First-principles data

- ferroelectric t-PbZr$_{0.5}$Ti$_{0.5}$O$_{3}$(001) (P4mm) between (001)-oriented gold plates with no voltage across them, 16 cation planes thick, ending in (Zr,Ti)O2 below and PbO above, ordered alloy, fcc Au strained to fit the film, abrupt single-domain model, polarized away from the top interface, at the interface that the polarization points toward: r2SCAN+rVV10 (remark: not checked against measurements) area-normalised count of contacts from film zirconium to electrode gold 12.6 per nm², shortest contact distance between film Zr and electrode Au atoms 3.05 Å, average Zr(film)–Au(electrode) bond length 3.10 Å, area-normalised count of contacts from film titanium to electrode gold 12.6 per nm², shortest contact distance between film Ti and electrode Au atoms 3.11 Å, average Ti(film)–Au(electrode) bond length 3.17 Å